Compound; Symmetry; System; Method; Remark; Result
zincblende Ge0.5Si0.5; #216; Ta_Ge defect, modeled as ordered, net defect charge -1 e, 2S = 2, defects at 1 × 10²⁶ m⁻³, scattering by free carriers omitted; PBEsol (partly with r2SCAN force constants) + T-matrix and Boltzmann transport; "the same calculation in r2SCAN missed its lab check on dopants that give free carriers; leaves out scattering by the defect's spin or reorientation; from a small supercell, whose images affect the defect strongly; the real, disordered material conducts heat much less well"; "200 K lattice thermal conductivity 47.5 W m-1 K-1; 400 K lattice thermal conductivity 28.2 W m-1 K-1; 600 K lattice thermal conductivity 21.0 W m-1 K-1"
tetragonal (P42/nmc) ZrO2 with Lu on 6.25% of the cation sites and Ta on 6.25% of the cation sites; -; stress-free, one quasi-random Zr28Lu2Ta2O64 cell; LDA; not checked against measurements; ⟨ε∞⟩ 5.57
vacant O site with H and F introduced, near the interface of amorphous HfO2 on amorphous In2O3; -; z = 0.6 Å into amorphous In2O3, with z = 0 at interface 1; HSE06; "one site in one model; a lower structure may be missing; its depth differs with its charge; not checked against measurements"; "binding energy (positive if bound) relative to a free H atom and a free F atom (charge +2 before and after) 7.92 eV; binding energy (positive if bound) relative to a free H atom and a free F atom (Fermi level at the VBM of amorphous In2O3) 7.92 eV; binding energy (positive if bound) relative to a free H atom and a free F atom (Fermi level at mid-gap of amorphous In2O3) 7.92 eV; binding energy (positive if bound) relative to a free H atom and a free F atom (Fermi level at the CBM of amorphous In2O3) 7.92 eV"
reaction TiCpCl3* → TiCl3* + (Cp)* on Si-terminated C54-TiSi2(111) precovered with 8.8 Cl per nm²; -; slab cell with a surface area of 1.36 nm²; r2SCAN+rVV10//rev-vdW-DF2; "the same calculation in rev-vdW-DF2 missed its lab check on clean surfaces' barriers; the surface itself rearranges; counts from the reactant's rearranged layer; the top may be too high, as its layer is in a higher form than the reactant's; the search may have missed a lower arrangement of the layer; may include a further rebuilding of the surface; a lower path may have been missed; only an estimate, as no saddle converged"; transition-state energy referenced to the vapor-phase reactant 3.46 eV
a free-standing (101) film of 6 cation layers cut from tetragonal (P42/nmc) HfO2; -; indexed on a 3.6 × 3.6 × 5.2 Å cell, 1×2 cell, bare; r2SCAN+rVV10; "not checked against measurements; it may have no barrier to the lower form; only metastable"; "mean Bader charge of the cations in cation layer 1, counted inward from the surface and averaged over the two faces 2.65 e; mean Bader charge of the cations in cation layer 2, counted inward from the surface and averaged over the two faces 2.68 e; mean Bader charge of the cations in cation layer 3, counted inward from the surface and averaged over the two faces 2.68 e"
substitutional Al at a site 2.2 Å below the W(110) surface; -; -; RPBE on rescaled rev-vdW-DF2 geometries; the same calculation in rev-vdW-DF2 missed its lab check on pure metals; "E_sub (Al replacing W, solid Al and W as references) 0.21 eV; E_segr from a like site at 4.4 Å depth to this site (negative if exothermic) 0.14 eV"
the reaction Al(acac)Cl* → AlCl* + acac* on Al/Ni-terminated NiAl(110); -; acac: acetylacetonate; harmonic transition-state theory on r2SCAN+rVV10//rev-vdW-DF2; the same calculation in rev-vdW-DF2 missed its lab check on barriers; "log10(kf/s⁻¹) at 200 °C -5.0; log10(kf/s⁻¹) at 300 °C -1.8; log10(kf/s⁻¹) at 400 °C 0.4; log₁₀(k_−1/s⁻¹), reverse step, per site with θ = 1 for each reacting adsorbate, T = 300 °C 7.0"
ligand-exchange equilibrium [RuO(OH)4] + HF ⇌ [RuO2F(OH)(H2O)] + H2O in water; -; -; ωB97M-V/SMD//B3LYP-D4 with no outer waters; not checked against measurements, and ωB97M-V/SMD's mean absolute error on binding constants is 8.1 log units; "log10 equilibrium constant (25 °C) -1.4; standard Gibbs free energy change for the reaction at 25 °C 8.1 kJ/mol"
first transition state in the aqueous cleavage of the Ge-H bond of Ge(OH)3-H by OH⁻; -; "3 further explicit waters, etchant at 1 mol/L, associative path; at this point: Ge-O forms and H transfer"; ωB97M-V/SMD//B3LYP-D4; -; "Ge-H WBO (bond to leaving group) 0.85; IAO charge on the central Ge atom 1.46 e; partial charge on the leaving hydrogen from intrinsic atomic orbital analysis -0.15 e; Ge-O WBO (bond being formed) 0.29"
CaSi; #63; jump of one host Si atom into a neighboring Si vacancy, migration path of 3.9 Å, initial-to-final site vector (0, 0, -1) in crystal coordinates; PBEsol; not checked against measurements; migration barrier 2.27 eV
ZrO2 with the monoclinic P21/c structure, Mg acceptors on 3.12% of the cation sublattice, O-site vacancies (1.56%) providing charge compensation; -; zero stress, one Zr31MgO63 special quasirandom structure (SQS); LDA; -; "average low-frequency dielectric constant at constant strain 19.0; smallest principal component of the clamped static dielectric tensor 15.9; intermediate principal static κ at fixed strain 19.8; highest principal static relative permittivity at constant strain 21.2"
AlAs; #216; B on Al's site at the intrinsic stacking fault on (111), q = 0; HSE06 on r2SCAN geometries; not checked against measurements; "ΔE_seg (site adjacent to the fault plane, nearest position, negative = segregation favored) 0.026 eV; E_seg at the most stable site near the fault, negative for binding -0.011 eV"
rutile TiO2; P42/mnm; interstitial H, charge +1, Cs symmetry, local vibrational mode: the highest of 2, mainly a stretch of O-H; r2SCAN; the perfect host has unstable modes in r2SCAN; "fraction of the mode's kinetic energy localized on the defect's H atom 0.94; fraction of the mode's kinetic energy on one O atom 0.98 Å from the defect H atom 0.06; angle between the c axis and the displacement of the defect H atom 90 degrees"
gas-phase dissociative electron attachment e⁻ + BH3(PMe3) → BH2(PMe3)⁻ + H; -; -; B2GP-PLYP-D3(BJ)//ωB97X-D3(BJ); not checked against measurements; 0 K thermochemical threshold energy 3.93 eV
β-Si3N4(0001) with 6.0 NH2 and 6.0 NH per nm²; -; reaction N-H* + RuCp2 → N-Ru(C5H5)* + CpH (first ligand exchange), 1.50 nm² cell; r2SCAN+rVV10; not checked against measurements; "reactant adsorption energy (negative if bound) -0.58 eV; energy of reaction between isolated reactants and isolated products 2.72 eV; energy of reaction from isolated reactants to isolated products, at the best site identified 2.04 eV; product-complex energy relative to the separated reactants (products adsorbed, not yet desorbed) 1.42 eV; E_des of the gaseous product 1.30 eV"
F2 at the mono-H-terminated Si(110) surface, one H per topmost Si; -; coverage 0.80 per nm², reacted: split into 2 × F (on Si), 1 F-F bond opened; r2SCAN+rVV10; not checked against measurements; reactive adsorption energy relative to the gas-phase molecule (negative = exothermic) -7.67 eV